DFT results

- Li2ZnGeO4 (Pc): DD-r2SCANH with spin-orbit coupling excess of the least direct gap over the band gap by DD-r2SCANH 0.00 eV
- Li2AgAs (P63mc): r2SCAN volume 16.6 Å³ per atom
- cubic SmS (samarium(II) sulfide) (Fm-3m): PBE density 6.66 g/cm³, energy above competing phases -243 meV/atom, states at Fermi level 0.46 per eV per atom [experimental value: density 5.69 g/cm³]
- cubic Cs3PtI (Pm-3m): HSE06, on r2SCAN+rVV10's cells HSE06 gap's slope with pressure -415.5 meV per GPa
- orthorhombic SrAg2GeSe4 (I222): HSEsol volume 24.9 Å³ per atom
- tetragonal Yb2ZrS4 (I4/mmm): BEEF-vdW density 5.78 g/cm³, states at Fermi level 0.23 per eV per atom
- rhombohedral ScCr2VS6 (R-3): r2SCAN+rVV10 calculated least direct gap 0.88 eV
- tetragonal NaCuSnSe2 (P4/nmm): HSE06 energy of formation -0.60 eV per atom
- cubic TmN (thulium mononitride) (Fm-3m): r2SCAN density 11.07 g/cm³, energy above competing phases -361 meV/atom [experimental value: density 10.84 g/cm³ (NaCl type)]
- KLaHg2O4 (C2/m): HSE06 calculated band gap 4.10 eV
- tetragonal AgBrCl2 (P4_2/m), NM calculation: PBE volume 50.3 Å³ per atom
- orthorhombic ScNiSn (Pnma): r2SCAN density 6.84 g/cm³, energy above competing phases -21 meV/atom, cohesive energy 4.63 eV/atom, states at Fermi level 0.44 per eV per atom
- rhombohedral Co8Ni3Cu3 (R-3m): PBEsol+DMFT at 600 K with a fixed double counting, paramagnetic paramagnet's gap by DMFT 0.0 eV, mass enhancement by DMFT 2.1, electronic heat capacity coefficient γ by DMFT, per formula unit 139.3 mJ/(mol K²), largest instantaneous local moment along one axis by DMFT 1.63 μB, paramagnet's largest lasting local moment along one axis by DMFT 0.8 μB
- Ba2YMoO6 (Fm-3m): r2SCAN density 6.23 g/cm³, energy above competing phases -28 meV/atom, cohesive energy 6.16 eV/atom, states at Fermi level 0.29 per eV per atom
- CsCrCl3 (Pm-3m): PBE energy of formation -1.43 eV per atom
- BiOF (P4mm): PBE density 8.34 g/cm³, energy above competing phases 78 meV/atom, cohesive energy 3.99 eV/atom [experimental value: BiOF (zavaritskite, P4/nmm): density 9.21 g/cm³ (from X-ray cell)]